Simulation summary

At the LAK on r2SCAN geometries level, a Zn atom (bonded to 5 O; to 4 O without the defect; 2.40 Å from the defect) at interstitial H (charge -1; as a hydroxyl; nearest metals Zn at 2.4 Å, Zn at 2.4 Å, Zn at 2.4 Å, Zn at 2.4 Å and In at 2.5 Å) in amorphous oxide of In and Zn in the atomic ratio 1:2 (remark: such values missed their lab check; a learned potential made the glass; it may ionize in a larger cell; metals trap two of the electrons, and in HSE06 such forms are almost never as stable as charge +1) shows a ⁶⁷Zn quadrupole coupling C_Q (eQV_zz/h) of 17.1 MHz.
According to HSE06 on r2SCAN geometries, a Zn atom (bonded to 3 O; to 4 O without the defect; 3.05 Å from the defect) at interstitial H (charge -1; as a hydroxyl; nearest metals Zn at 2.4 Å, Zn at 2.4 Å, Zn at 2.4 Å, Zn at 2.6 Å and Zn at 2.7 Å) in amorphous oxide of In and Zn in the atomic ratio 1:5 (remark: such values missed their lab check; a learned potential made the glass; metals trap two of the electrons, and in HSE06 such forms are almost never as stable as charge +1; includes a lasting rearrangement of the glass) has a ⁶⁷Zn quadrupole coupling C_Q (eQV_zz/h) of -18.4 MHz.
At the r2SCAN level, a Zn atom (bonded to 4 O; 3.88 Å from the defect) at interstitial H (charge -1; as H on metal; nearest metals Zn at 1.6 Å, In at 2.0 Å, In at 2.7 Å, Zn at 2.7 Å and Zn at 2.8 Å) in amorphous In-Zn oxide (In:Zn = 1:1) (remark: such values missed their lab check; a learned potential made the glass; usually not the lowest form at this charge; includes a lasting rearrangement of the glass) shows a ⁶⁷Zn quadrupole coupling C_Q (eQV_zz/h) of 26.4 MHz and a η_Q of 0.21.
According to r2SCAN, a Zn atom (bonded to 3 O; to 4 O without the defect; 2.36 Å from the defect) at an O vacancy holding two H (charge +2; as one H on metal and a hydroxyl; the missing O was bonded to 4 Zn; nearest metals Zn at 1.8 Å, Zn at 1.9 Å, Zn at 2.1 Å, Zn at 2.4 Å and Zn at 3.4 Å) in amorphous oxide of Ga and Zn in the atomic ratio 1:2 (remark: such values missed their lab check; a learned potential made the glass) has a ⁶⁷Zn quadrupole coupling C_Q (eQV_zz/h) of 46.3 MHz and a η_Q of 0.60.
At the r2SCAN level, a Zn atom (bonded to 5 O; 3.50 Å from the defect) at interstitial H (charge -1; as H on metal; nearest metals Ga at 1.6 Å, Ga at 2.3 Å, Ga at 2.5 Å, Ga at 2.7 Å and Ga at 3.0 Å) in amorphous In-Ga-Zn oxide (In:Ga:Zn = 2:3:1) (remark: such values missed their lab check; a learned potential made the glass; usually not the lowest form at this charge) shows a ⁶⁷Zn quadrupole coupling C_Q (eQV_zz/h) of -24.0 MHz and a η_Q of 0.84.
At the LAK on r2SCAN geometries level, a Zn atom (bonded to 4 O; 2.92 Å from the defect) at an O vacancy (charge 0; the missing O was bonded to 4 Zn; nearest metals Zn at 1.3 Å, Zn at 1.7 Å, Zn at 1.8 Å, Zn at 2.9 Å and Zn at 3.5 Å) in amorphous oxide of Ga and Zn in the atomic ratio 1:5 (remark: such values missed their lab check; a learned potential made the glass) shows a ⁶⁷Zn quadrupole coupling C_Q (eQV_zz/h) of 24.1 MHz.
At the LAK on r2SCAN geometries level, a Zn atom (neighbours O at 1.92, 1.92 and 1.93 Å; H at 1.67 Å; nearest metal Zn at 2.62 Å; 1.67 Å from the defect) at an O vacancy holding two H (charge +2; as one H on metal and a hydroxyl; the missing O was bonded to 1 In, 1 Ga and 2 Zn; nearest metals Zn at 1.9 Å, Zn at 2.0 Å, Ga at 2.2 Å, In at 2.4 Å and Ga at 3.5 Å) in a-InGaZnO (In:Ga:Zn = 1:4:1) (remark: such values missed their lab check; a learned potential made the glass; the structure isn't a minimum in HSE06) shows a ⁶⁷Zn quadrupole coupling C_Q (eQV_zz/h) of 10.2 MHz and a η_Q of 0.70.
At the r2SCAN level, a Zn atom (bonded to 4 O and 1 H; to 4 O without the defect; 2.05 Å from the defect) at an O vacancy holding one H (charge -1; as H on metal; the missing O was bonded to 1 In and 3 Zn; nearest metals Zn at 1.7 Å, Zn at 1.9 Å, In at 2.0 Å, Zn at 2.1 Å and Zn at 3.3 Å) in amorphous In-Ga-Zn oxide (In:Ga:Zn = 3:1:2) (remark: such values missed their lab check; a learned potential made the glass; it may ionize in a larger cell; metals trap two of the electrons, and in HSE06 such forms are almost never as stable as charge +1) shows a ⁶⁷Zn quadrupole coupling C_Q (eQV_zz/h) of 21.1 MHz and a η_Q of 0.82.
According to r2SCAN, a Zn atom (bonded to 4 O; to 5 O without the defect; 3.14 Å from the defect) at an O vacancy holding two H (charge 0; as two H on metals; the missing O was bonded to 2 In and 2 Zn; nearest metals Zn at 2.1 Å, In at 2.3 Å, In at 2.5 Å, In at 3.0 Å and Zn at 3.3 Å) in amorphous oxide of In and Zn in the atomic ratio 2:1 (remark: such values missed their lab check; a learned potential made the glass; includes a lasting rearrangement of the glass) has a ⁶⁷Zn quadrupole coupling C_Q (eQV_zz/h) of 21.2 MHz and a η_Q of 0.59.
According to HSE06 on r2SCAN geometries, a Zn atom (neighbours O at 1.94, 2.04, 2.11 and 2.43 Å; H at 1.75 Å; nearest metal In at 3.07 Å; 1.75 Å from the defect) at an O vacancy with one H 3.4 Å away (charge -1; as H on metal; the missing O was bonded to 3 In and 1 Zn; the metals nearest to the vacant site are In at 1.7 Å, In at 2.0 Å, In at 2.4 Å, In at 2.5 Å and Zn at 3.7 Å) in amorphous oxide of In and Zn in the atomic ratio 5:1 (remark: such values missed their lab check; a learned potential made the glass; the structure isn't a minimum in HSE06; it may ionize in a larger cell; metals trap two of the electrons, and in HSE06 such forms are almost never as stable as charge +1) has a ⁶⁷Zn quadrupole coupling C_Q (eQV_zz/h) of -23.0 MHz and a η_Q of 0.80.
According to LAK on r2SCAN geometries, a Zn atom (bonded to 4 O; 3.19 Å from the defect) at an O vacancy (charge +2; the missing O was bonded to 2 In and 2 Zn; nearest metals Zn at 2.3 Å, Zn at 2.4 Å, In at 2.5 Å, In at 2.6 Å and Zn at 2.9 Å) in amorphous oxide of In and Zn in the atomic ratio 1:3 (remark: such values missed their lab check; a learned potential made the glass; the sign means little, as η is near 1) has a ⁶⁷Zn quadrupole coupling C_Q (eQV_zz/h) of -16.1 MHz.
At the LAK on r2SCAN geometries level, a Zn atom (bonded to 5 O; 2.54 Å from the defect) at interstitial H (charge -1; as a hydroxyl; nearest metals Zn at 2.3 Å, Zn at 2.4 Å, Zn at 2.5 Å, Zn at 2.6 Å and In at 2.8 Å) in a-InGaZnO (In:Ga:Zn = 2:1:3) (remark: such values missed their lab check; a learned potential made the glass; metals trap two of the electrons, and in HSE06 such forms are almost never as stable as charge +1; includes a lasting rearrangement of the glass) shows a ⁶⁷Zn quadrupole coupling C_Q (eQV_zz/h) of 26.6 MHz.